{"compound": "the first transition state in the aqueous oxidation of the Ge-Si bond of GeH2(SiH3)-SiH3 (a cluster model of SiGe) by HO2⁻", "system": "3 further explicit waters, etchant at 1 mol/L, multistep oxidation; at this point: Si-O forms", "method": "B3LYP-D4/C-PCM", "distance between the central Ge and the leaving Si [Å]": 2.384, "unsigned wavenumber of the imaginary mode [cm^-1]": 43}
{"compound": "second transition state in the aqueous oxidation of the Ge-Si bond of Ge(SiH3)(OH)2-SiH3 (a cluster model of SiGe) by HO2⁻", "system": "2 further explicit waters, etchant at 1 mol/L, multistep oxidation; at this point: Si-O forms and Ge-O breaks", "method": "B3LYP-D4/C-PCM", "distance between the central Ge and the leaving Si [Å]": 2.379, "unsigned wavenumber of the imaginary mode [cm^-1]": 67}